Calculated properties

Ag8Hg3HfSn3TcTe8Se8 (C2) by r2SCAN+rVV10 → formation energy -0.20 eV per atom
Al2CuTi (P4/mmm) by DFT-r2SCAN → formation energy -0.41 eV per atom
Mg3Co2Sc2O8 (Fmmm) by DFT-HSE06 → formation energy -2.65 eV per atom
Al13Ta2Hf2NaSi (P4/nmm) by DFT-r2SCAN → formation energy -0.35 eV per atom
Al3SbP2 (I-4m2) by r2SCAN+rVV10 → formation energy -0.50 eV per atom
WZnN2 (P63/mmc) by r2SCANh → formation energy -0.42 eV per atom
RuZn6Mg47N36 (P-6) by DFT-r2SCAN → formation energy -0.76 eV per atom
Si4BiAsH4 (R3m) by HSE06+D3 → formation energy 0.10 eV per atom
Rh15B16IO48 (P-1) by B3LYP → formation energy -1.77 eV per atom
SrB2C2 (I4/mcm) by DFT-r2SCAN → formation energy -0.38 eV per atom
Pt3AsSe5 (P31m) by DFT-r2SCAN → formation energy -0.42 eV per atom
MoCoGa (F-43m) by DFT-r2SCAN → formation energy -0.08 eV per atom
Li4HgCdSn2S8 (P-42m) by r2SCAN+rVV10 → formation energy -0.93 eV per atom
WZn3N4 (P-43m) by DFT-HSE06 → formation energy -0.26 eV per atom
Zr2Sc6C7 (Fm-3m) by DFT-r2SCAN → formation energy -0.62 eV per atom
Au2Ni3Ca3 (R-3m) by DFT-r2SCAN → formation energy -0.38 eV per atom